With LAK on r²SCAN geometries, we obtain for an O atom (neighbours Zn at 1.90 Å (which has 3 O), Zn at 1.95 Å (4 O), In at 2.14 Å (6 O); 2.79 Å from the defect) at an O vacancy (charge +1; the missing O was bonded to 1 In and 3 Zn; nearest metals Zn at 1.7 Å, Zn at 1.7 Å, Zn at 1.9 Å, In at 2.4 Å and Ga at 3.6 Å) in amorphous 1:1:4 indium-gallium-zinc oxide (remark: not checked against measurements; a learned potential made the glass; this form is never the stable one in HSE06) an isotropic ¹⁷O hyperfine constant a_iso of -68.3 MHz, a smallest-magnitude principal value of the ¹⁷O hyperfine tensor of -54.4 MHz, an intermediate-magnitude ¹⁷O A-tensor principal component of -54.8 MHz and a largest-magnitude principal value of the ¹⁷O hyperfine tensor of -95.7 MHz. With HSE06 on r²SCAN geometries, we obtain for an O atom (neighbours In at 2.01 Å (which has 5 O), In at 2.05 Å (5 O), In at 2.25 Å (5 O); 2.59 Å from the defect) at an O vacancy (charge +1; the missing O was bonded to 3 In and 1 Ga; nearest metals Ga at 1.9 Å, In at 2.3 Å, In at 2.6 Å, In at 2.6 Å and Ga at 3.2 Å) in amorphous 1:4:1 indium-gallium-zinc oxide (remark: not checked against measurements; a learned potential made the glass; this form is never the stable one in HSE06) an isotropic ¹⁷O hyperfine constant a_iso of -44.4 MHz, a smallest-magnitude principal value of the ¹⁷O hyperfine tensor of -32.3 MHz, an intermediate-magnitude ¹⁷O A-tensor principal component of -33.4 MHz and a largest-magnitude principal value of the ¹⁷O hyperfine tensor of -67.6 MHz.